| crystal | case | functional | remark | mean Br-Hf ICOHP (added Br bonded to 1 Hf) [eV] | mean Br-Hf bond order ICOBI (added Br bonded to 1 Hf) |
|---|---|---|---|---|---|
| aminated monoclinic HfO2(001), with 3.8 bridging NH2 and 3.8 bridging OH per nm², after replacing 3.8 NH2 per nm² by Br | in-plane supercell area: 1.05 nm2 | r2SCAN+rVV10 | from a provisional projection; the starting surface has a lower form | -4.26 | 0.77 |